DFT results

(010) Al4Bi2O9 surface (Pbam, No. 55) / r2SCAN meta-GGA / ionization potential: 5.87 eV
CaZn2 (Imma), (011) surface / r2SCAN meta-GGA / work function: 2.76 eV